* Sr2RuC18H18Br6 in P-3: HSE06 calculated band gap 2.46 eV
* Cs4GaAlBi4 in #62: r²SCAN volume 45.9 Å³/atom
* Fe2O3 in C2/m: r2SCAN+U formation energy -1.66 eV/atom; vs measured: Fe2O3 (α, R-3c): formation enthalpy = -1.708 eV/atom (298 K)
* V5MoGe2 in #38: r²SCAN density 7.43 g/cm³, energy above competing phases 74 meV/atom, cohesive energy 4.88 eV/atom, states at Fermi level 0.54 per eV per atom
* HgBe5I12 in #1: a fit to the RPA's screening (on r2SCAN's bands) inverse range of the screening 1.10 Å⁻¹
* ErCl3 in #136: r2SCAN+rVV10 formation energy -2.68 eV/atom; vs measured: ErCl3 (C2/m): formation enthalpy = -229.1 kcal/mol (298 K)
* BaSrCrMoO6 in #216: r²SCAN bulk modulus 178 GPa
* YAl3(BO3)3(OH)3 in #146: r2SCAN+rVV10 net magnetic moment 0.00 μB/atom
* TiCuAl4 in I4/mmm: phonons alone in r2SCAN, at 300 K mean free path of electrons at 300 K in r2SCAN 9.7 nm
* CuAu2VTe4 in #111: r²SCAN net magnetic moment 0.00 μB/atom
* c-Zr3N4: DD-r2SCANH with spin-orbit coupling calculated band gap 1.49 eV; vs measured: band gap = 1.6 eV (cubic (c-Zr3N4))
* AlCrP2O2N4 in Cm: r²SCAN density 4.18 g/cm³, energy above competing phases 0 meV/atom, cohesive energy 5.25 eV/atom